DFT results

* ScTi4N6 (Cmcm): r²SCAN formation energy per atom -1.84 eV atom⁻¹
* Ga<sub>2</sub>Rh<sub>2</sub>Sr (#70): r²SCAN formation energy per atom -0.77 eV atom⁻¹
* USc<sub>3</sub>K<sub>4</sub>Te<sub>8</sub> (#166): r2SCAN+rVV10 formation energy per atom -1.41 eV atom⁻¹
* V<sub>2</sub>SnSrO<sub>8</sub> (#164): r²SCAN formation energy per atom -2.56 eV atom⁻¹
* In<sub>2</sub>KF<sub>7</sub> (#71): r²SCAN formation energy per atom -2.90 eV atom⁻¹
* InSrCs<sub>2</sub>Sb<sub>2</sub> (#72): r2SCAN+rVV10 formation energy per atom -0.70 eV atom⁻¹
* AuY<sub>8</sub>Ge<sub>5</sub> (#82): r²SCAN formation energy per atom -0.94 eV atom⁻¹
* Tl<sub>2</sub>PbTe<sub>2</sub>O<sub>6</sub> (#166): r2SCAN+rVV10 formation energy per atom -1.05 eV atom⁻¹
* PdNiLa<sub>2</sub>O<sub>6</sub> (#12): r2SCAN+U formation energy per atom -2.42 eV atom⁻¹
* La<sub>5</sub>SbSe<sub>4</sub> (#139): r2SCAN+rVV10 formation energy per atom -2.11 eV atom⁻¹
* TiIrTe4 (P2/m): r2SCAN+rVV10 formation energy per atom -0.49 eV atom⁻¹
* Ta<sub>2</sub>Mn<sub>2</sub>Mg<sub>2</sub>O<sub>9</sub> (#165): r2SCAN+U formation energy per atom -2.90 eV atom⁻¹